Pt₃Ti, (111)-cut slab, thickness ≈ 9 Å, In substituted for the outermost Pt / DFT (PBE) (remark: doubtful) / electronic density of states near the Fermi level (within about 0.2 eV): 0.458 states/eV per atom
trigonal NiCoFe(112̄0) (P3m1, No. 156), 6.3 Å thick film / DFT (PBE) / electronic density of states near the Fermi level (within about 0.2 eV): 1.206 states/eV per atom / spin polarization around the Fermi energy: -72.70 % / maximum site-projected spin moment: 2.942 μB
cubic Nb(110) (Im3̄m, No. 229), 18.7 Å thick film / PW91 / electronic density of states near the Fermi level (within about 0.2 eV): 1.428 states/eV per atom
RuB2 (Pmmn), (100) surface, 8.5 Å film / DFT (PBEsol) / electronic density of states near the Fermi level (within about 0.2 eV): 0.289 states/eV per atom
rutile VO2 (P42/mnm) / DFT (PBEsol) / electronic density of states near the Fermi level (within about 0.2 eV): 0.499 states/eV per atom / spin polarization around the Fermi energy: 86.74 % / maximum site-projected spin moment: 1.001 μB
Fe2B (I4/mcm), (101) surface, 8.0 Å film / DFT (PBEsol) / electronic density of states near the Fermi level (within about 0.2 eV): 0.802 states/eV per atom / spin polarization around the Fermi energy: -28.41 % / maximum site-projected spin moment: 2.442 μB
Pt2Mo-type Ni₂V(010), 7.0 Å thick film / DFT (LDA) / electronic density of states near the Fermi level (within about 0.2 eV): 1.224 states/eV per atom
monoclinic WTaS₂Te₂ (Cm, No. 8), two-dimensional (2D) nanosheet, 1 monolayer / r2SCAN+D3(BJ) / electronic density of states near the Fermi level (within about 0.2 eV): 0.544 states/eV per atom
rhombohedral Ta₂CS(112̄0) (R3̄m, No. 166), 4.9 Å thick film / DFT (r2SCAN) / electronic density of states near the Fermi level (within about 0.2 eV): 0.511 states/eV per atom
alpha-SnO (P4/nmm), sheet, 5 layers / DFT (LDA) / electronic density of states near the Fermi level (within about 0.2 eV): 0.036 states/eV per atom
Ni (Fm-3m), (001) surface, 5.2 Å film / DFT (PBE) / electronic density of states near the Fermi level (within about 0.2 eV): 1.587 states/eV per atom / spin polarization around the Fermi energy: -77.42 % / maximum site-projected spin moment: 0.774 μB
Si2CGe (R3m) / DFT (PBE) / electronic density of states near the Fermi level (within about 0.2 eV): 0.099 states/eV per atom
zinc-blende NbN(110), 10.1 Å thick film / DFT (r2SCAN) / electronic density of states near the Fermi level (within about 0.2 eV): 0.536 states/eV per atom
dhcp Al(0001), 4.7 Å thick film / WC (remark: doubtful) / electronic density of states near the Fermi level (within about 0.2 eV): 0.602 states/eV per atom
Nb2CN (P3m1), (11-20) surface, 8.1 Å film / DFT (PBE) / electronic density of states near the Fermi level (within about 0.2 eV): 0.532 states/eV per atom
monoclinic Bi₂Sn₂Ni₃(001) (C2/m, No. 12), 5.2 Å thick film / vdW-DF / electronic density of states near the Fermi level (within about 0.2 eV): 0.586 states/eV per atom